crystal & case & method & length of the shortest adsorbate-to-surface Ta-F bond [angstrom] & minimum H-bond length, surface N-H···Cl (H···acceptor distance) [angstrom] & maximum change in Ta–Cl bond length upon adsorption [angstrom] \\
\hline
β-Si3N4(0001) with 6.0 F and 6.0 NH per nm² and adsorbed TaCl5 & molecular adsorption, coverage 0.67 nm⁻² & r²SCAN+rVV10 & 2.39 & 2.49 & 0.069 \\